First-principles data

Compound; Symmetry; Theory; me* [m0]
CsBiSe2; R-3m; vdW-DF-C09; 0.17
LiAgIn2Te4; I-4; vdW-DF-C09; 0.10